Calculated properties

Within r2SCAN, BeHg2Cu5Ge2Te10 in I-42m is found to have a net magnetic moment μ of 0.0 μB per atom.
AuPt3 in R3m was studied in r2SCAN, where its heat of formation equals 0.0 eV per atom.